First-principles data

HSE06 gives Cs<sub>2</sub>CaCl<sub>3</sub>F (space group #71) a theoretical band gap of 6.80 eV.